DFT results

Crystal, Space group, Case, experimental value, Functional, Result
RhSn₂, Cmce, -, -, r2SCAN, magnetic moment 0.00 μ_B/atom
SbSe₄Te, P2/m, -, -, r²SCAN+D4, bulk elastic modulus 31 GPa
Li3Nd2(BO3)3, P21/c, -, -, r2SCAN, E_f -2.94 eV/atom
K2SnO2, P-1, (010) surface, -, r²SCAN+rVV10, surface energy per unit area 0.39 J/m^2
MoO₃₂Zr₁₅, P1, (021̄) slab, -, r2SCAN, surface energy per unit area 1.47 J/m^2
F₃Mg₃N, Pm3̄m, (210) slab, -, r2SCAN, surface energy per unit area 1.42 J/m^2
CuS₃Tb₄, Cmmm, -, -, r2SCAN, shear modulus 44 GPa; modulus of elasticity in tension 113 GPa
In₂O₇V₂, C2/m, (201̄) slab, -, r2SCAN, surface energy per unit area 0.90 J/m^2
K2BaTa2O7, I4/mmm, -, -, r2SCAN, bulk elastic modulus 110 GPa
BiOSc₂, P4/nmm, -, -, r²SCAN+rVV10, calculated density 7.05 g/cm^3; ΔE vs. competing phases 41 meV atom⁻¹; cohesion energy 5.51 eV/atom; density of states at the Fermi energy 0.45 per eV per atom
Mg4In, I4/m, -, -, r2SCAN, calculated density 3.14 g/cm^3; ΔE vs. competing phases 18 meV atom⁻¹; cohesion energy 1.92 eV/atom; density of states at the Fermi energy 0.38 per eV per atom
HoTe₂Tl, R3̄m, -, "density = 7.48 g/cm³ (α-NaFeO2 type, X-ray density)", r²SCAN+rVV10, calculated density 7.70 g/cm^3; ΔE vs. competing phases -52 meV atom⁻¹
vacancy-ordered double perovskite K2TiCl6, Fm-3m, -, -, r²SCAN+rVV10, shear modulus 11 GPa; modulus of elasticity in tension 27 GPa
NbO₄Sb, P1̄, -, NbO4Sb (Pna21): band gap = 3.12 eV (powder), an optimally tuned hybrid with spin-orbit coupling, calculated band-gap energy 3.81 eV
AgO₄PZn, P2₁/c, -, -, r2SCAN, E_f -1.80 eV/atom
Ni₃SiZr₂, P6₃/mmc, -, -, r2SCAN, V/N 14.0 Å³/atom